Simulation summary

Task: estimate the r²SCAN result for Lu2PdAg [#123] (under uniaxial strain of +1% in the [110] direction).
Answer: lowest ω_opt(Γ) (< 0 if imaginary) 65.17 cm^-1

Q: What does GGA-PBEsol give for NbAuAl2 [P4/mmm]?
A: The lowest ω_opt(Γ) (< 0 if imaginary) is 58.18 cm^-1.

Q: What does PET-OMat-S (machine-learned potential) give for SnSi3 [#59] (biaxially strained by -2.25% in the (010) plane)?
A: The lowest ω_opt(Γ) (< 0 if imaginary) is 71.04 cm^-1.

Task: estimate the GGA-PBEsol result for tantalum(V) oxide [#12] ((100) plane strained biaxially by +2%, remaining dimensions unchanged).
Answer: lowest ω_opt(Γ) (< 0 if imaginary) 127.7 cm^-1, average high-frequency dielectric constant 3.720 and long-wavelength refractive index n∞ averaged over polarisation directions 1.929
Experiment gives unstrained Ta2O5 (phase not stated) an electronic permittivity of 4.8 and a refractive index of 2.28 (at 400 nm).

Task: estimate the PET-OMAD-S (machine-learned potential) result for antiperovskite Sr3PbO [Pm-3m] (+1% biaxial strain in the (110) plane).
Answer: lowest ω_opt(Γ) (< 0 if imaginary) 66.04 cm^-1

Task: estimate the r²SCAN result for HfSnO4 [#113].
Answer: lowest ω_opt(Γ) (< 0 if imaginary) 101.6 cm^-1, κl,avg (300 K) 21.25 W m-1 K-1 and κL along the c axis at room temperature 25.72 W m-1 K-1

Q: What does r²SCAN give for Cu2SiS3 [#36] (biaxially strained by -3% in the (001) plane)?
A: The lowest ω_opt(Γ) (< 0 if imaginary) is 73.85 cm^-1.

Q: What does PET-OMAD-S+D3(BJ) (machine-learned potential) give for Au2CaSiSe2Te2 [C2]?
A: The lowest ω_opt(Γ) (< 0 if imaginary) is 23.49 cm^-1.

Q: What does HISS give for MgScCuSn [#216] (constrained to the MgScPdSn lattice)?
A: The lowest ω_opt(Γ) (< 0 if imaginary) is 85.53 cm^-1.

Q: What does GGA-PBEsol give for Hf3B4 [#71]?
A: The lowest ω_opt(Γ) (< 0 if imaginary) is 149.5 cm^-1.

Task: estimate the r²SCAN result for Mg6NiPtPd4 [#139].
Answer: lowest ω_opt(Γ) (< 0 if imaginary) 83.06 cm^-1

Task: estimate the GGA-PBEsol result for potassium tantalum oxide [#221] (biaxially strained by +0.75% in the (110) plane).
Answer: lowest ω_opt(Γ) (< 0 if imaginary) -69.25 cm^-1

Q: What does GGA-PBEsol give for Zr6C2B [#162]?
A: The lowest ω_opt(Γ) (< 0 if imaginary) is 155.1 cm^-1, the ρab (phonon-limited, 300 K) is 33.15 micro-ohm cm, the phonon-limited electrical resistivity ρc at room temperature is 48.51 micro-ohm cm, the λe-ph is 0.291 and the electron mean free path λ (300 K) is 4.830 nm.

Task: estimate the r²SCAN result for Nb3Au2 [#139] ([100] axis strained by +3%, remaining dimensions unchanged).
Answer: lowest ω_opt(Γ) (< 0 if imaginary) 82.11 cm^-1

Task: estimate the vdW-DF-cx result for RhSn2 [#140] (biaxially strained by +2% in the (001) plane).
Answer: lowest ω_opt(Γ) (< 0 if imaginary) 80.73 cm^-1

Q: What does SevenNet-0 (machine-learned potential) give for CaScCu2Si2 [#164]?
A: The lowest ω_opt(Γ) (< 0 if imaginary) is 105.6 cm^-1.